Ag3SiSe4 (I-42m); r2SCAN+rVV10; absorptive part of the interband relative permittivity at 3 eV: 2.5; absorptive part of the interband relative permittivity at 5 eV: 8.8
Sr4Mg3Al5 (P63/mmc); r²SCAN; absorptive part of the interband relative permittivity at 3 eV: 11; absorptive part of the interband relative permittivity at 5 eV: 3.3